Calculated properties

At the r2SCAN meta-GGA level, Y3Cu3Zn8 (Immm, no. 71) shows a unscreened plasma energy of free electrons of 3.81 eV, a least unscreened plasma energy over polarisations of 3.36 eV, a lowest plasmon of 13.34 eV, a plasmonic quality −ε1/ε2 at 633 nm of 0.74, a sunlight absorbed by an opaque piece of 33 % and a daylight through a 10 nm film of 31 %.
According to r2SCAN+rVV10, InSn2Sb3 (I4/mmm, no. 139) has a unscreened plasma energy of free electrons of 7.44 eV, a least unscreened plasma energy over polarisations of 7.17 eV, a lowest plasmon of 14.31 eV, a plasmonic quality −ε1/ε2 at 633 nm of 1.0, a sunlight absorbed by an opaque piece of 19 % and a daylight through a 10 nm film of 13 %.
At the r2SCAN meta-GGA level, Nb6InSn (Pm-3, no. 200) shows a unscreened plasma energy of free electrons of 3.70 eV, a lowest plasmon of 19.56 eV, a plasmonic quality −ε1/ε2 at 633 nm of 0.08, a sunlight absorbed by an opaque piece of 39 %, a daylight through a 10 nm film of 19 % and a mean interband ε2 from 800 to 2500 nm of 42.
According to r2SCAN meta-GGA, Y10Sn4C3 (I4/mmm) has a unscreened plasma energy of free electrons of 1.96 eV, a least unscreened plasma energy over polarisations of 1.13 eV, a lowest plasmon of 14.15 eV, a sunlight absorbed by an opaque piece of 56 %, a daylight through a 10 nm film of 30 % and a width of hyperbolic range of 0.00 eV.
At the r2SCAN+rVV10 level, PdAuTe4 (C2/m) shows a unscreened plasma energy of free electrons of 5.34 eV, a least unscreened plasma energy over polarisations of 3.69 eV, a lowest plasmon of 16.85 eV, a plasmonic quality −ε1/ε2 at 633 nm of 1.3, a sunlight absorbed by an opaque piece of 23 % and a daylight through a 10 nm film of 23 %.
According to r2SCAN meta-GGA, Ba2Pd3CuGa4 (P-4m2, no. 115) has a unscreened plasma energy of free electrons of 4.54 eV, a least unscreened plasma energy over polarisations of 3.26 eV, a lowest plasmon of 11.22 eV, a plasmonic quality −ε1/ε2 at 633 nm of 0.73, a sunlight absorbed by an opaque piece of 32 % and a daylight through a 10 nm film of 34 %.
According to r2SCAN meta-GGA, TiTa2B2 (P4/mbm, no. 127) has a unscreened plasma energy of free electrons of 4.65 eV, a least unscreened plasma energy over polarisations of 4.37 eV, a lowest plasmon of 22.46 eV, a sunlight absorbed by an opaque piece of 45 %, a daylight through a 10 nm film of 21 % and a width of hyperbolic range of 0.00 eV.
According to r2SCAN+rVV10, K2N3 (Fdd2, no. 43) has a unscreened plasma energy of free electrons of 2.31 eV, a least unscreened plasma energy over polarisations of 0.41 eV, a lowest plasmon of 1.64 eV, an interband onset of 5.03 eV, a width of clear window above plasmon of 3.39 eV and a plasmonic quality −ε1/ε2 at 633 nm of 0.07.
According to r2SCAN meta-GGA, Hf3MoC4 (R-3m, no. 166) has a unscreened plasma energy of free electrons of 2.80 eV, a lowest plasmon of 22.09 eV, a sunlight absorbed by an opaque piece of 47 %, a daylight through a 10 nm film of 34 %, a width of hyperbolic range of 0.00 eV and a mean interband ε2 from 800 to 2500 nm of 36.
At the r2SCAN meta-GGA level, Mg7Ga (P-6m2) shows a unscreened plasma energy of free electrons of 5.93 eV, a least unscreened plasma energy over polarisations of 5.85 eV, a lowest plasmon of 11.50 eV, a plasmonic quality −ε1/ε2 at 633 nm of 2.3, a sunlight absorbed by an opaque piece of 13 % and a daylight through a 10 nm film of 19 %.
At the r2SCAN+rVV10 level, Ca2LaBiN (P4/mmm, no. 123) shows a unscreened plasma energy of free electrons of 3.39 eV, a least unscreened plasma energy over polarisations of 3.18 eV, a lowest plasmon of 10.83 eV, a sunlight absorbed by an opaque piece of 65 %, a daylight through a 10 nm film of 67 % and a width of hyperbolic range of 0.00 eV.
According to r2SCAN meta-GGA, MgAuZnGa (R3m, no. 160) has a unscreened plasma energy of free electrons of 7.39 eV, a least unscreened plasma energy over polarisations of 6.08 eV, a lowest plasmon of 13.33 eV, a plasmonic quality −ε1/ε2 at 633 nm of 0.65, a sunlight absorbed by an opaque piece of 29 % and a daylight through a 10 nm film of 28 %.
At the r2SCAN meta-GGA level, TaCuGe2 (P4/nmm, no. 129) shows a unscreened plasma energy of free electrons of 2.27 eV, a least unscreened plasma energy over polarisations of 1.76 eV, a lowest plasmon of 19.18 eV, a sunlight absorbed by an opaque piece of 45 %, a daylight through a 10 nm film of 16 % and a width of hyperbolic range of 0.00 eV.
At the r2SCAN meta-GGA level, Sr2Mg3Cu2 (C2/m, no. 12) shows a unscreened plasma energy of free electrons of 4.50 eV, a least unscreened plasma energy over polarisations of 3.83 eV, a lowest plasmon of 9.99 eV, a plasmonic quality −ε1/ε2 at 633 nm of 1.1, a sunlight absorbed by an opaque piece of 27 % and a daylight through a 10 nm film of 38 %.
According to r2SCAN meta-GGA, MgTi4GaC2 (P-6m2) has a unscreened plasma energy of free electrons of 3.73 eV, a least unscreened plasma energy over polarisations of 1.73 eV, a lowest plasmon of 13.43 eV, a sunlight absorbed by an opaque piece of 48 %, a daylight through a 10 nm film of 29 % and a width of hyperbolic range of 0.00 eV.
According to r2SCAN meta-GGA, HfS (P6_3/mmc, no. 194) has a unscreened plasma energy of free electrons of 3.92 eV, a lowest plasmon of 21.33 eV, a sunlight absorbed by an opaque piece of 45 %, a daylight through a 10 nm film of 27 %, a width of hyperbolic range of 0.00 eV and a mean interband ε2 from 800 to 2500 nm of 31.
According to r2SCAN meta-GGA, HfRhAl (Pnma, no. 62) has a unscreened plasma energy of free electrons of 3.66 eV, a least unscreened plasma energy over polarisations of 2.90 eV, a lowest plasmon of 17.09 eV, a sunlight absorbed by an opaque piece of 43 %, a daylight through a 10 nm film of 23 % and a width of hyperbolic range of 0.00 eV.
According to r2SCAN meta-GGA, Y2MgPd4Ge3 (P-4m2) has a unscreened plasma energy of free electrons of 4.06 eV, a least unscreened plasma energy over polarisations of 3.25 eV, a lowest plasmon of 14.60 eV, a plasmonic quality −ε1/ε2 at 633 nm of 0.44, a sunlight absorbed by an opaque piece of 39 % and a daylight through a 10 nm film of 42 %.
At the r2SCAN meta-GGA level, BaScMg2 (P4/mmm, no. 123) shows a unscreened plasma energy of free electrons of 3.44 eV, a least unscreened plasma energy over polarisations of 2.88 eV, a lowest plasmon of 9.48 eV, a plasmonic quality −ε1/ε2 at 633 nm of 0.36, a sunlight absorbed by an opaque piece of 41 % and a daylight through a 10 nm film of 36 %.
At the r2SCAN meta-GGA level, Mg2NiSn2 (I4_1/amd, no. 141) shows a unscreened plasma energy of free electrons of 5.68 eV, a least unscreened plasma energy over polarisations of 4.01 eV, a lowest plasmon of 13.83 eV, a plasmonic quality −ε1/ε2 at 633 nm of 0.83, a sunlight absorbed by an opaque piece of 28 % and a daylight through a 10 nm film of 31 %.
According to r2SCAN meta-GGA, LaNi2Al (Pmmn) has a unscreened plasma energy of free electrons of 3.39 eV, a least unscreened plasma energy over polarisations of 2.22 eV, a lowest plasmon of 12.44 eV, a plasmonic quality −ε1/ε2 at 633 nm of 0.28, a sunlight absorbed by an opaque piece of 39 % and a daylight through a 10 nm film of 29 %.
At the r2SCAN meta-GGA level, Hf2IrPt5 (Pbam, no. 55) shows a unscreened plasma energy of free electrons of 3.26 eV, a least unscreened plasma energy over polarisations of 3.04 eV, a lowest plasmon of 13.57 eV, a sunlight absorbed by an opaque piece of 47 %, a daylight through a 10 nm film of 19 % and a width of hyperbolic range of 0.00 eV.
At the r2SCAN meta-GGA level, Sc2TiNi9 (P4/mmm, no. 123) shows a unscreened plasma energy of free electrons of 3.36 eV, a lowest plasmon of 10.96 eV, a sunlight absorbed by an opaque piece of 40 %, a daylight through a 10 nm film of 12 %, a width of hyperbolic range of 0.00 eV and a mean interband ε2 from 800 to 2500 nm of 25.
At the r2SCAN meta-GGA level, Rh5Ge2Si (Pbam, no. 55) shows a unscreened plasma energy of free electrons of 2.71 eV, a least unscreened plasma energy over polarisations of 2.18 eV, a lowest plasmon of 20.86 eV, a sunlight absorbed by an opaque piece of 43 %, a daylight through a 10 nm film of 20 % and a width of hyperbolic range of 0.00 eV.